Simulation summary

At the HSE06 on r²SCAN geometries level, an O atom (bonded to 1 In, 1 Ga and 1 Zn; 3.80 Å from the defect) at an O vacancy holding two H (charge +2; as one H on metal and a hydroxyl; the missing O was bonded to 2 In and 2 Zn; nearest metals Zn at 1.9 Å, Zn at 2.0 Å, In at 2.3 Å, In at 2.7 Å and Ga at 3.5 Å) in InGaZnO4 in a low-density amorphous state at 5.24 g/cm³ (remark: such values missed their lab check; a learned potential made the glass) shows a NQCC C_Q for ¹⁷O of 5.85 MHz.